formula  case  theory  remark  result
amorphous ZrO2 on amorphous Al2O3  Zr atom (bonded to 5 O at 2.01 to 2.19 Å and 1 Al at 3.15 Å; 2.1 Å from the defect's centre; 1.0 Å into the amorphous ZrO2 from the interface) at an O vacancy (charge 0; 0.1 Å into the amorphous Al2O3 from the interface) in a stack  r²SCAN ΔSCF on HSE06 geometries  atoms' shifts narrowly missed their lab check; one small model of the interface  Zr 3d core-level shift relative to the same atom in the defect-free structure -0.61 eV
orthorhombic Hf0.5Zr0.5O2(100) on amorphous SiO2  Zr atom (bonded to 6 O at 2.08 to 2.45 Å and 1 F at 2.16 Å; bonded to the added F; 1.8 Å into the orthorhombic Hf0.5Zr0.5O2 from the interface) at an O vacancy with added F (charge -1; 0.7 Å into the orthorhombic Hf0.5Zr0.5O2 from the interface) in a stack  HSE06 ΔSCF  atoms' shifts narrowly missed their lab check; one small model of the interface; the alloy is an ordered stand-in  Zr 3d XPS shift relative to the mean line of pristine orthorhombic Hf₀.₅Zr₀.₅O₂ -2.55 eV